Simulation summary

Task: estimate the r2SCAN result for monoclinic Ga2 S12 Sc4 Sn1 Zn1 (P21).
Answer: density ρ 3.12 g/cm³, decomposition energy (negative if stable) 47 meV/atom and energy of cohesion 4.54 eV atom⁻¹

Q: What does r2SCAN give for tetragonal Au2 Ba1 O2 (I41/amd)?
A: The density ρ is 9.77 g/cm³, the decomposition energy (negative if stable) is 77 meV/atom and the energy of cohesion is 4.18 eV atom⁻¹.

Q: What does r2SCAN give for hexagonal F6 Si1 Tl2 (P63mc)?
A: The density ρ is 6.39 g/cm³, the decomposition energy (negative if stable) is -51 meV/atom and the energy of cohesion is 4.44 eV atom⁻¹.
As measured, F6 Si1 Tl2 (Fm-3m) has a density of 5.72 g/cm³.

Task: estimate the PBEsol result for V3B8 (P6/mmm).
Answer: density ρ 4.79 g/cm³, decomposition energy (negative if stable) 58 meV/atom and total density of states (TDOS) at E_F 0.35 per eV per atom

Q: What does r2SCAN give for tetragonal In1 N5 Sc5 (P4/mmm)?
A: The density ρ is 4.81 g/cm³, the decomposition energy (negative if stable) is 117 meV/atom, the energy of cohesion is 6.09 eV atom⁻¹ and the total density of states (TDOS) at E_F is 0.08 per eV per atom.

Q: What does r2SCAN give for monoclinic La2 O5 (C2/m) (treated as non-magnetic)?
A: The density ρ is 5.91 g/cm³ and the energy of cohesion is 5.78 eV atom⁻¹.

Task: estimate the r2SCAN result for thiospinel NiCo2S4.
Answer: density ρ 5.04 g/cm³, decomposition energy (negative if stable) -2 meV/atom, energy of cohesion 4.24 eV atom⁻¹ and total density of states (TDOS) at E_F 0.42 per eV per atom

Task: estimate the r2SCAN result for tetragonal Al1 Ga2 Ru2 (I4/mmm).
Answer: density ρ 8.94 g/cm³, decomposition energy (negative if stable) 54 meV/atom, energy of cohesion 4.87 eV atom⁻¹ and total density of states (TDOS) at E_F 0.34 per eV per atom